First-principles data

Task: estimate the DFT-r2SCAN result for sodium lithium oxide (NaLi3O2) (P-4m2).
Answer: calculated smallest direct band-gap energy E_g,dir 4.58 eV

Q: What does DFT-r2SCAN give for triclinic distrontium divanadate?
A: The net spin moment is 0.0 μB per atom.

Q: What does DFT-r2SCAN give for the (013) facet of barium gold silicide (BaAuSi) (Immm)?
A: The surface energy is 0.8 J/m².

Q: What does DFT-r2SCAN give for V2Si2O9 (C2/c)?
A: The net spin moment is 0.0 μB per atom.

Task: estimate the DFT-r2SCAN result for rubidium copper hydride (RbCuH2) (R-3m).
Answer: V/N 24 Å^3/atom

Task: estimate the r²SCAN+rVV10 result for K2Si4O9 (C2).
Answer: net spin moment 0.0 μB per atom

Task: estimate the RPBE result for the (010) surface of Th2Ni6Ru2P (Amm2).
Answer: E_ads(N) from RPBE -1.27 eV

Task: estimate the DFT-r2SCAN result for rubidium sodium molybdenum oxide (RbNaMoO4) (I-4).
Answer: E_ST (electron) 0.94 eV, electron polaron level depth (E_CBM − ε_pol) 2.17 eV and energy level below the CBM of an electron self-trapped on Mo 2.17 eV

Task: estimate the DFT code (r²SCAN) result for CuGaO2, doped with 10^19.5 cm⁻³ Mg, grown at 625 °C with anion share 0.5 and copper share 1 (remark: an upper limit).
Answer: base-10 logarithm of the compensating charge per cubic centimeter 12

Task: estimate the DFT-PBE result for the (001) facet of calcium iridium germanide (Ca2Ir2Ge) (Immm).
Answer: surface energy 0.7 J/m²

Task: estimate the DFT-r2SCAN result for Zn2ThGe4O12 (R-3).
Answer: enthalpy of formation -2.2 eV atom⁻¹

Task: estimate the VASP (PBEsol) result for Si:Ga (N_Ga = 10^20.55 cm⁻³, T_growth = 1200 °C) (remark: in holes, at the solubility limit).
Answer: log10 of the doping limit per cubic centimeter 20.35

Task: estimate the DFT-r2SCAN result for TiRh (P4/mmm) (remark: the magnetic order is undecided).
Answer: maximum local magnetic moment 0.28 Bohr magnetons, saturation magnetic polarisation J_s 0.00 T, modulus of the electron spin polarization P(E_F) 0.0 % and energy by which FM order is favored over the best competing order -2 meV per magnetic atom

Q: What does r²SCAN+rVV10 give for the (001) facet of thorium nitride chloride (P4/nmm)?
A: The semilocal ionisation potential IP = E_vac − E_V is 6.00 eV and the electron affinity (semilocal DFT) is 3.29 eV.

Task: estimate the HSE (33% exact exchange) defect energies in mass action result for GaSb grown in a hydrogen ambient (10^−1 bar, 400 °C, anion share 0.6) with Be at a doping level of 10^18.3 cm⁻³ and given a post-growth anneal at 400 °C.
Answer: log₁₀ of the hole density in cm⁻³ 18.30 and supersaturation (μ − μ_sat) -0.318 eV

Task: estimate the HSE (33% exact exchange) with charged-cell correction result for GaP–GaAs alloy (30% GaAs) doped with Be to 10^19.6 cm⁻³, grown at 900 °C, anion share 0.75 and a hydrogen partial pressure of 10^−1 bar, with a post-growth anneal at 550 °C.
Answer: acceptor level above the valence band maximum 0.0336 eV

Q: What does r²SCAN+rVV10 give for lanthanum zirconium antimonide (LaZrSb) (I4/mmm)?
A: The net spin moment is 0.0 μB per atom.

In experiments on H2O (I41/amd), the density is 1.5 g/cm³ (ice VIII, 110 K). In experiments on H2O (hexagonal, P63/mmc), the cohesive energy is 3.3365 eV per atom (0 K).
Task: estimate the DFT-r2SCAN result for ice VIII (dihydrogen monoxide) (I41/amd).
Answer: density 1.58 g cm⁻³, decomposition energy (negative if stable) 15 meV/atom and cohesive energy E_c 3.53 eV atom⁻¹

Q: What does our DFT code (LDA, charged gate) give for Cl|Si1Ge2Si1|H at +3% strain with 4×10¹² electrons per cm²?
A: The Stark shift of E_g is -8 meV, the gate voltage is -0.545 V and the gate-stack CET is 2.11 nm.

Task: estimate the r²SCAN+rVV10 result for the (010) facet of CrB-type ThCo (no spin).
Answer: surface energy 1.2 J/m²

Q: What does r²SCAN+rVV10 give for the (100) facet of Cs2Cu(SH)S (C2/m) (another cut)?
A: The surface energy is 0.2 J/m².

Q: What does r²SCAN+rVV10, averaged at 300 K give for LiGeBO4 (I-4)?
A: The avg. m_h* is 4.72 m₀.

Task: estimate the DFT-r2SCAN result for LiCdPO4 (Pnma).
Answer: net spin moment 0.0 μB per atom

Task: estimate the DFT-r2SCAN result for a H_i center in intermetallic LaCu4Al8 (I4/mmm).
Answer: binding energy of an extra hydrogen atom to the host lattice -0.57 eV, change in cell volume induced by one extra hydrogen atom 2.0 Å3 and difference in total cell magnetic moment (with minus without one interstitial H atom) 0.00 Bohr magnetons

Task: estimate the r²SCAN+rVV10 result for ThSnF8 (P4bm).
Answer: enthalpy of formation -3.5 eV atom⁻¹

Q: What does DFT-r2SCAN give for BaGeSi3O9 (Ama2)?
A: The enthalpy of formation is -2.8 eV atom⁻¹.

Task: estimate the VASP (PBEsol with hybrid band edges) result for a crystal of ZnTe grown at anion share 1 and a temperature of 925 °C, with lithium doping of 10^18.3 per cm³ (remark: in holes, at the solubility limit).
Answer: log10 of the doping limit per cubic centimeter 18.77

Task: estimate the DFT-r2SCAN result for Rb2ThF6 (Immm).
Answer: enthalpy of formation -3.9 eV atom⁻¹

Task: estimate the DFT-r2SCAN result for Sr2ScRh3 (Immm).
Answer: V/N 23 Å^3/atom

Q: What does r²SCAN+rVV10 give for cesium silver copper sulfide (CsAgCu2S2) (C2/m)?
A: The enthalpy of formation is -0.6 eV atom⁻¹.

Task: estimate the r²SCAN ΔSCF with a full core hole result for the H3CO–Si(O)(O)–O–Si–Br surface dimer under +1% strain.
Answer: O 1s XPS peak shift 0.10 eV and Si 2p chemical shift for the right-hand atom 1.67 eV

Q: What does HSE (33% exact exchange) defect energies in mass action give for a crystal of GaAs grown at anion share 0.65 and a temperature of 1000 °C, with zinc doping of 10^19.7 per cm³?
A: The log₁₀ of the hole density in cm⁻³ is 19.70, the log10 concentration at the solubility limit (at./cm³) is 20.32 and the supersaturation (μ − μ_sat) is -0.344 eV.